Calculated properties

compound  symmetry  system  expt.  method  result
YCI  C2/m  spin-orbit: if heavy  superconducting temperature 10 K  Eliashberg theory (on r2SCAN's linear response, with PBEsol's spin-orbit correction)  isotropic Migdal–Eliashberg critical temperature 10.8 K; superconducting transition temperature from anisotropic Eliashberg theory in r2SCAN, including any correction for spin-orbit coupling 11.4 K; electron-phonon coupling constant 0.97; Allen-Dynes logarithmic average frequency ω_ln (r2SCAN, any SOC correction included) 18.1 meV; Sommerfeld coefficient γ (r2SCAN, SOC-corrected where applicable) 4.96 mJ/(mol K²); intrinsic London penetration depth from r²SCAN, with any correction for spin-orbit coupling 104 nm
Ti₈C₄N₃  C2/m  -  -  isotropic Eliashberg theory in r2SCAN  isotropic Migdal–Eliashberg critical temperature 0.1 K
ZnAg₂Ba₆  Fmmm  -  -  isotropic Eliashberg theory in r2SCAN  isotropic Migdal–Eliashberg critical temperature 0.0 K
Tc₇N  R-3  -  -  isotropic Eliashberg theory in PBEsol  isotropic Migdal–Eliashberg critical temperature 11.4 K
CrB-type YGe  -  spin-orbit: if heavy  -  isotropic Eliashberg theory in r2SCAN  isotropic Migdal–Eliashberg critical temperature 0.0 K
NaC6  Immm  spin-orbit: if heavy  -  isotropic Eliashberg theory in r2SCAN  isotropic Migdal–Eliashberg critical temperature 26.7 K
In2SnTe3  Immm  spin-orbit: if heavy  -  Eliashberg theory (on r2SCAN's linear response, with PBEsol's spin-orbit correction)  isotropic Migdal–Eliashberg critical temperature 5.7 K; superconducting transition temperature from anisotropic Eliashberg theory in r2SCAN, including any correction for spin-orbit coupling 5.9 K; electron-phonon coupling constant 1.01; Allen-Dynes logarithmic average frequency ω_ln (r2SCAN, any SOC correction included) 8.1 meV; Sommerfeld coefficient γ (r2SCAN, SOC-corrected where applicable) 14.58 mJ/(mol K²); intrinsic London penetration depth from r²SCAN, with any correction for spin-orbit coupling 59 nm
Zr₃Li₂N₄  R-3m  -  -  isotropic Eliashberg theory in PBEsol  isotropic Migdal–Eliashberg critical temperature 11.8 K